indium gallium zinc oxide (InGaZnO4) (space group P2/m), (Zn_{Ga} + V_{Ga}) complex, cation-ordered cell, M = 4 μB at charge +2, M = 3 μB at charge +1 by r²SCAN (remark: the same atoms are lower as another defect; one charge would lose its carrier to a band; depends on the cell's size; such values missed their lab check) => ħΩ (charge +2, +2/+1 configuration coordinate) 10 meV, reorganisation energy λ for q = +1, starting at the q = +2 equilibrium geometry 0.32 eV, Huang–Rhys factor in charge state +1, starting from the geometry of charge state +2 9.7, ħΩ (charge +1, +2/+1 configuration coordinate) 11 meV, PL band width W(0 K) for electron capture by the +2 state 0.32 eV
HfZrO4 (space group Pc), Mg on Hf's site next to a vacancy of O, on the O site with 2 Hf + 1 Zr neighbours at a mean 2.11 Å, net spin 1 μB at charge +1 and 0 μB at charge 0 by HSE06 (remark: one charge is never the lowest (negative U); such values missed their lab check) => ħΩ (charge +1, +1/0 configuration coordinate) 33 meV, reorganisation energy λ for q = 0, starting at the q = +1 equilibrium geometry 1.41 eV, Huang–Rhys factor in charge state 0, starting from the geometry of charge state +1 34, ħΩ (charge 0, +1/0 configuration coordinate) 37 meV, PL band width W(0 K) for electron capture by the +1 state 0.59 eV